First-principles data

RPBE//r²SCAN+rVV10 predicts that the reaction NMe2* → NMe* + CH3* (ligand's decomposition on a metal; following HNMe2 → NMe2* + H) on bare W(110) facet (1.13 nm² surface cell) (remark: not checked against measurements) has a reaction energy (ΔE_rxn) of -1.26 eV and a best-site reaction energy to the product, among the sites sampled of -1.45 eV.
HSE06 gives a Hf atom (bonded to 4 O at 1.88 to 2.09 Å; 2.3 Å from the defect's centre; 1.2 Å into the amorphous SiO2 from the SiO2/HfO2 interface nearest the channel's upper face) at an O vacancy (charge +2; 0.1 Å into the amorphous SiO2 from the SiO2/HfO2 interface nearest the channel's upper face) in a stack of HfO2/SiO2 on Si(001) (remark: one small model of the interface; includes a wider rearrangement of the stack) a q_Hf (IAO, ground state) of 1.71 e.
LAK on r²SCAN geometries predicts that an In atom (bonded to 4 O; to 5 O without the defect; 3.68 Å from the defect) at an O vacancy (charge +2; the missing O was bonded to 1 In and 2 Ga; nearest metals In at 2.4 Å, Ga at 2.9 Å, In at 3.3 Å, Ga at 3.4 Å and Ga at 3.5 Å) in amorphous In-Ga oxide (In:Ga = 1:1) (remark: such values missed their lab check, which had only other elements; a learned potential made the glass; includes a lasting rearrangement of the glass; the sign means little, as η is near 1) has a nuclear quadrupole interaction constant C_Q(¹¹⁵In) of 254 MHz.
BEEF-vdW on rev-vdW-DF2 geometries predicts that an ordered monolayer of the alcohol C8H18O (R-OH → RO* + H*, R = octyl, H* on a surface anion) on clean AlN(10-10) surface (4.32 molecules/nm², 2 per cell) (remark: this kind of calculation missed its lab check; such changes were mostly too negative) has a coating-induced vacuum level shift without band bending of -0.04 eV.
r2SCAN gives diffusion of Pd along the Ir(111)–α-quartz SiO2(0001) coincidence boundary, SiO2 being O-terminated (coincidence-site match of 13:4 surface cells, θ = 13.9°, SiO2 strain -0.4%, -0.4%) (remark: this method missed its lab check; an idealized interface) an E_segr vs the solute in its ground-state site in bulk Ir (<0 = bound) of -0.92 eV.
ωB97M-V/SMD//B3LYP-D4 gives the aqueous cleavage of the Cd-Te bond of Cd(OH)(H2O)2-TeH (a cluster model of CdTe) by water (3 further explicit waters, in pure water, hydrolysis) (remark: this method missed its lab check; the metal has fewer neighbors than in many solids, so may react far more easily than its film; the metal may hold too few waters; ωB97M-V's barriers on metals are below measured ones) a contribution of the gas-phase electronic energy to Δ‡G at T = 25 °C of 124.2 kJ/mol, a continuum solvation term of the activation Gibbs energy ΔG‡ at 25 °C of -55.8 kJ/mol, a ΔZPVE term in ΔG‡ (25 °C) of -7.4 kJ/mol, a finite-temperature enthalpy correction to the Gibbs free energy barrier (without ZPVE) at 25 °C of 1.9 kJ/mol and a −TΔS contribution to ΔG‡ at 25 °C of -4.7 kJ/mol.
ωB97M-V/SMD//B3LYP-D4 with no outer waters predicts that [Ru(C3H2O4)(OH)(H2O)4]⁻ in aqueous solution (octahedral, singlet, ligand bound by 1 carboxyl O; ligand, in any protonation state: malonate) has a Ru partial atomic charge (IAO) of 0.87 e, a q_IAO(malonate) of -1.57 e, an IAO charge per coordinated H2O (avg.) of 0.09 e, an intrinsic atomic orbital (IAO) charge of the hydroxo ligand of -0.67 e and a max q_IAO(H) of 0.429 e.
r²SCAN+rVV10 gives a shorted capacitor of polar (Pca21) ZrO2 (001) between W(110) electrodes (8 cation planes thick, bcc W strained to fit the film, abrupt single-domain model, polarization counted from cubic fluorite, with 1/2 F added for each outermost cation at its top interface, polarized toward the top interface, planes counted from the interface that the polarization points away from) (remark: not checked against measurements) a Bader charge averaged over the cations in cation plane 7 of 2.68 e and a Bader charge averaged over the cations in cation plane 8 of 2.44 e.
rev-vdW-DF2 gives an ordered monolayer of the phosphonic acid C2H7O3P (R-PO(OH)2 → RPO3H* + ½ H2, R = ethyl) on bare Al(111) (3.63 molecules per nm², 1 per cell) (remark: not checked against measurements; a thicker slab binds a little more weakly) a reaction energy per molecule relative to the uncoated surface and gas-phase molecules (negative = favorable) of -2.65 eV and a monolayer formation energy per unit area from the uncoated surface and the gas (negative if favourable) of -9.6 eV/nm².
rev-vdW-DF2 gives the reaction Pt(CH3)2(cod)(g) + 45/4 O2(g) → Pt(s) + 10 CO2(g) + 13/2 H2(g) + 5/2 H2O(g) (cod: 1,5-cyclooctadiene) (remark: this method missed its lab check, putting depositions too far uphill) an electronic energy change of the reaction, ΔE of -44.65 eV, a thermodynamic driving force as ΔG of reaction at 200 °C, each gas at 1 bar of -49.39 eV, a thermodynamic driving force as ΔG of reaction at 300 °C, each gas at 1 bar of -50.19 eV and a thermodynamic driving force as ΔG of reaction at 400 °C, each gas at 1 bar of -51.01 eV.
r²SCAN-D4/SMD//B3LYP-D4 with 12 explicit outer waters predicts that aqueous [CeF4(H2O)3]⁻ ⇌ [CeF4(OH)(H2O)]²⁻ + H2O + H⁺ (remark: the same calculation in ωB97M-V/SMD missed its lab check; the method's mean absolute error on like measurements is 2.6 log units; Ce's f orbital was held fixed, which can move it by several kJ/mol) has a −log K_a at 25 °C of 10.4.
TASK predicts that O-site N near the a-HfO2/a-InGa3Zn2O8 interface (distance to interface 1 = 0.1 Å, in a-InGa3Zn2O8, nearest neighbors 2 × Hf, 1 × In) (remark: one site in one model; one charge is only metastable; the glass itself may hold the carrier; includes a wider rearrangement of the stack; not converged with the cell's size; its depth differs with its charge; the same calculation in HSE06 missed its lab check) has a (+2/+1) charge transition level above the VBM of amorphous InGa3Zn2O8 of 2.73 eV.
harmonic transition-state theory on r²SCAN+rVV10//rev-vdW-DF2 gives the reaction Mo(CH2CHCH2)Cp(CO)2* → MoCp(CO)2* + CH2CHCH2* on Mo(111) (remark: the same calculation in rev-vdW-DF2 missed its lab check on barriers; the barrier may be far too high, as the path may not begin at the reactant's lowest pose) a log10 k_fwd (s⁻¹) at 200 °C of -0.7, a log10 k_fwd (s⁻¹) at 300 °C of 2.0 and a log10 k_fwd (s⁻¹) at 400 °C of 3.9.
DD-r²SCAN gives the F_O-La_Hf associate in zircon-type hafnium orthosilicate (lowest-energy configuration for each charge state) (remark: not checked against measurements) a relaxation volume in charge state 0 of 17.3 Å^3, a slope of the defect formation energy versus biaxial strain in the (001) plane (tensile positive) for charge state 0 of -344 meV/%, a rate of change of the formation energy with uniaxial-stress tensile strain along [100], q = 0, lowest value over orientations of -176 meV/% and a maximum ∂E_form/∂ε over orientations, uniaxial tension along [100] with lateral relaxation, charge state 0 of -150 meV/%.
r2SCAN predicts that Ca on Hf's site next to Nb on Hf's site in monoclinic HfO2 (P21/c) (in its lowest form at each charge) (remark: not checked against measurements) has a relaxation volume for q = -1, E_F at the VBM of 4.5 Å^3, a relaxation volume (charge state -1, electron reservoir at the CBM) of 3.7 Å^3, a slope of defect formation energy vs. (001) biaxial tensile strain, charge state -1, Fermi level at VBM of -123 meV/% and a strain derivative of the defect formation energy under uniaxial tension along [100], charge state -1, Fermi level at the VBM of -73 meV/%.
PW6B95-D3(BJ)//ωB97X-D3(BJ) gives the gas-phase reaction Ru(dmpd)2 + Si(NH2)4 → Ru(dmpd)(NH2) + Si(NH2)3(CH(C(CH2)(CH3))2) (second reactant: a molecular model of an amino group; surface modeled: silicon nitride; dmpd: 2,4-dimethylpentadienyl) (remark: not checked against measurements; the saddle lies below the separated products; another of the model's groups binds in the highest saddle, which may lie too low; a lower saddle may exist) an activation enthalpy at 298 K relative to the separated reactants on the singlet surface of 173.9 kJ/mol.
r2SCAN predicts that a Zn atom (bonded to 4 O; 3.83 Å from the defect) at interstitial H (charge +1; as a hydroxyl; nearest metals Ga at 2.5 Å, In at 2.6 Å, In at 2.6 Å, In at 2.9 Å and In at 3.1 Å) in amorphous In-Ga-Zn-O (In:Ga:Zn = 5:1:3) (remark: such values missed their lab check; a learned potential made the glass) has a ⁶⁷Zn C_Q of 37.5 MHz and an asymmetry parameter of the nuclear quadrupole interaction of 0.05.
RPBE//rev-vdW-DF2 gives the surface step chd* → cyclo[CH2CHCHCHCHCH]* + H* on the Ir(111) surface carrying 6.8 preadsorbed Cl per nm² (1.03 nm² cell, chd: 1,3-cyclohexadiene) (remark: the barrier may be too high, as the path starts above the reactants' lowest state; the layer rearranges into a higher form than its reference, and a lower one may exist) a coverage-induced shift of the transition-state energy from its clean-surface value, both relative to the gas phase of 2.05 eV.
r2SCAN gives O-site N near the a-Al2O3/a-InGaZn4O7 interface (6.4 Å into the amorphous InGaZn4O7 from interface 1, at a site bonded to 1 Ga + 1 In + 2 Zn, Fermi level at the VBM of amorphous InGaZn4O7, against N2 molecules and O2 molecules) (remark: one site in one model; a nearby site is lower; a lower state of another sort isn't counted; includes a wider rearrangement of the stack; not converged with the cell's size; not checked against measurements) a formation energy for a defect charge of +5 of 2.18 eV.
rev-vdW-DF2 gives the band of the bend of OH bonded to Ga and In (the 4th highest in wavenumber of 4 such; one mode per cell) at the reacting site before the step O-H* + O-AlCl2* → (O)2AlCl* + HCl (earlier: AlCl3 monomer binds at O-H and loses Cl as HCl) on a-InGaZnO4 surface at a coverage of 6.9 OH/nm² (cell area 1.2 nm²) (remark: such values missed their lab check in r2SCAN+rVV10; one small patch, and a learned potential made the glass; other bonds also changed, which the equation doesn't show) a harmonic frequency of 584 cm-1.
rev-vdW-DF2 gives the band of the symmetric Si-C stretch of CH3 bonded to Si (one mode per cell) at the reacting site after the step SiMe3(NMe2) → SiMe3* + NMe2* on uncovered (110) face of copper (cell area 1.1 nm²) (remark: the product may have lower forms) an avg. bond length (stretching bonds) of 1.898 Å.
r²SCAN+rVV10 gives perovskite CaTiO3:Na,Ta (1 Na_Ca + 1 Ta_Ti per 8 f.u.) (single stress-free SQS cell, P1, axes a_pc ≤ b_pc ≤ c_pc) (remark: not checked against measurements; the perovskite cell's tilts and polarity may come from its cation order; includes local shifts around the defects) a mean polar displacement Δ_Ti along a of 0.015 Å, an avg. Ti polar shift ∥ b of 0.009 Å and an avg. Ti polar shift ∥ c of 0.068 Å.
PBEsol ΔSCF on r²SCAN+rVV10 geometries predicts that a C atom (in C2H5Zn; bonded to 2 H, C and Zn) of the adsorbed product of the step O-H* + ZnEt2 → O-ZnEt* + C2H6 on GaAs(110) with one OH on each surface Ga atom and one H on each surface As atom (surface coverage 0.74 nm⁻²) (remark: not checked against measurements; the surface is metastable, as it has a lower form; the product may have lower forms) has a ΔE_B(C 1s) vs. C bonded to 2 H, C and Zn in the free ZnEt2 molecule of -1.19 eV.
HSE06 gives a regular Ga atom (as a self-trapping site) near the interface of amorphous SiO2 on amorphous InGaZnO4 (4-coordinated site (all O) in amorphous InGaZnO4, 5.4 Å away from interface 1) (remark: one site in one model) a net magnetic moment (spin only) in charge state 0 of 0.00 Bohr magnetons.